Formula & Symmetry & Case & Method & Volume [Å³ per atom] \\
\hline
BaSr2TiO5 & I4/mcm & no spin & DFT (r2SCAN) & 16 \\